DFT results

- LaNdBr$_4$, freestanding sheet, biaxial strain ε$_∥$ = +6%: HSE theoretical energy band gap 0.00 eV
- Ge$_3$ZrHf$_2$O$_9$ [P4/mmm, tetragonal]: GGA-PBE theoretical energy band gap 1.45 eV
- TiSi [Cmmm], +1.5% biaxial strain in the (010) plane: GGA-PBEsol theoretical energy band gap 0.00 eV [experiment: unstrained TiSi (Pnma): band gap = 0 eV (metallic, no gap)]
- cuprite Cu$_2$O: DFT-LDA theoretical energy band gap 0.69 eV [experiment: band gap = 2.2 eV (0 K)]
- HfWN2 [P-6m2], -2.4% uniaxial strain along [0001]: GGA-PBEsol theoretical energy band gap 0.00 eV
- TiSiC$_2$ [R3m, rhombohedral], uniaxial strain ∥ [0001]: -0.8%: GGA-PBEsol theoretical energy band gap 1.24 eV
- NiFe$_3$B$_2$ [Cmcm, orthorhombic], +2% equibiaxial strain in (001), other strain components zero: r²SCAN theoretical energy band gap 0.00 eV
- CuBr [Pa-3, cubic]: HSE theoretical energy band gap 1.77 eV [experiment: CuBr (F-43m): band gap = 3.08 eV]
- AsTaCl$_8$ [P2, monoclinic], using the SbTaCl$_8$ cell parameters: PBE+D3(BJ) theoretical energy band gap 2.42 eV
- TiSTe [P6$_3$mc, hexagonal], using the MoSTe cell parameters: DFT-LDA theoretical energy band gap 0.00 eV
- Al$_5$Ga$_2$ [C2/m, monoclinic]: GGA-PBEsol theoretical energy band gap 0.00 eV
- rock-salt TlBr: GGA-PBEsol theoretical energy band gap 1.84 eV [experiment: TlBr (CsCl type, Pm-3m): band gap = 2.68 eV (indirect)]
- HfO$_2$ [P4$_2$/nmc, tetragonal], -2% isotropic strain within the (001) plane: mBJ theoretical energy band gap 6.49 eV [experiment: unstrained HfO2 (amorphous): band gap = 5.7 eV (electron energy loss spectroscopy)]
- FeTeSe [Pmn21]: rSCAN theoretical energy band gap 0.58 eV
- CdI2-type HfS$_2$: DFT-LDA theoretical energy band gap 0.67 eV [experiment: band gap = 1.96 eV (n-type)]
- zinc-blende ZnTe: HSE theoretical energy band gap 2.30 eV [experiment: band gap = 2.2 eV (sphalerite)]